Calculated properties

| formula | symmetry | method | remark | formation energy [eV/atom] |
|---|---|---|---|---|
| In3Ga2N3As2 | Imm2 | DFT (PBEsol) | doubtful: it includes the strain energy of another functional's geometry | -0.13 |
| BiScO3 | Pm-3m | r2SCAN meta-GGA | - | -2.23 |
| Pb2SnZr3O9 | P-3m1 | DFT (PBEsol) | - | -2.45 |
| monoclinic Sn₂Ge₂Se₃Te | Pm, monoclinic | rev-vdW-DF2 | - | -0.28 |
| orthorhombic Al₂In₂PAs₃ | Pmm2, orthorhombic | DFT (PBE) | - | -0.38 |
| rhombohedral Zr₂Si₃C₂Ge₃ | R3m, rhombohedral | DFT-LDA | doubtful: it includes the strain energy of another functional's geometry | 0.18 |
| tetragonal Hf₂CaSrO₆ | P4mm, tetragonal | r2SCAN meta-GGA | doubtful | -3.66 |
| monoclinic ordered In₂S₁.₅Te₁.₅ | C2/m, monoclinic | PET-OMat-S (machine-learned potential) | doubtful: it includes the strain energy of another functional's geometry | -0.32 |
| tetragonal Ga₃Ge₂ | P4/mbm, tetragonal | DFT (PBE) | - | 0.15 |
| tetragonal CdBaPF | P4/nmm, tetragonal | DFT (PBE) | - | -1.84 |
| hexagonal NbMoS₂Se₂ | P-6m2, hexagonal | rSCAN | doubtful: it includes the strain energy of another functional's geometry | -0.92 |
| orthorhombic VZr₂HfN₄ | Pmm2, orthorhombic | rSCAN | doubtful: it includes the strain energy of another functional's geometry | -1.81 |
| hexagonal AlGaIn₂S₆ | P-6m2, hexagonal | DFT-LDA | - | -0.74 |
| Sc5InN6 | C2/m | DFT (PBEsol) | doubtful: it includes the strain energy of another functional's geometry | -1.70 |
| hexagonal AlAg | P-6m2, hexagonal | BLYP | - | -0.05 |
| rhombohedral AlSc₃O₆ | R32, rhombohedral | DFT (PBEsol) | - | -3.47 |
| Pb2TaSnO6 | P4/mmm | LAK | doubtful: it includes the strain energy of another functional's geometry | -1.98 |
| monoclinic Pd₂Co₂GeSi₃ | Pm, monoclinic | MACE-MPA-0 (machine-learned potential) | - | -0.48 |
| SnTi4C3Ge2 | P3m1 | PET-MAD-S 1.6 (machine-learned potential) | - | 0.03 |
| WMoO4 | P-6m2 | r2SCAN+D3(BJ)-ATM | - | -2.05 |
| cubic Sc₄ZnMgO₈ | F-43m, cubic | MACE-MPA-0 (machine-learned potential) | - | -3.24 |
| hexagonal PdTiGe | P-62m, hexagonal | DFT (PBE) | - | -0.68 |
| rhombohedral Fe₃TeO₆ | R3, rhombohedral | DFT (PBEsol) | - | -1.13 |
| rhombohedral GaSrSb | R3, rhombohedral | PET-OMAD-S (machine-learned potential) | - | -0.48 |